{"formula": "rhombohedral HfCu₈In₃", "sg": "R3m", "xc": "DFT (r2SCAN)", "D(EF) [per eV per atom]": 0.24}